Simulation summary

Task: estimate the r²SCAN+rVV10 result for Hg5S2SeTe2 in C2/m (on the lattice of Sn5S2SeTe2).
Answer: density of states N(E) averaged over approximately EF ± 0.2 eV 0.307 states/eV per atom

Q: What does WC give for CdNbIr2 in P4/mmm?
A: The density of states N(E) averaged over approximately EF ± 0.2 eV is 0.667 states/eV per atom and the mean Fermi speed is 5.528 10⁵ m/s.